Simulation summary

At the PET-OMAD-S (machine-learned potential) level, Ga8P5Bi2Sb in R3m shows a bulk modulus B of 61 GPa.
According to SevenNet-0 (machine-learned potential), monoclinic Ni4GeSi3 in No. 11 has a bulk modulus B of 156 GPa.
At the GGA-PBEsol level, tetragonal TaWC2 in No. 123 shows a bulk modulus B of 367 GPa.
When Fe (Im-3m) is measured, the bulk modulus is 173 GPa (single crystal, from single-crystal elastic constants). At the GGA-PBE level, bcc Fe in No. 229 shows a bulk modulus B of 185 GPa.
According to SevenNet-0+D3(BJ) (machine-learned potential), Mg2GeSnO6 in R3 has a bulk modulus B of 158 GPa.
According to LDA, cubic RuRhGa2 in No. 225 has a bulk modulus B of 230 GPa.
At the GGA-PBEsol level, rhombohedral MgSnCSe in No. 160 shows a bulk modulus B of 50 GPa.
At the LDA level, marcasite-type RuAs2 in Pnnm shows a bulk modulus B of 166 GPa.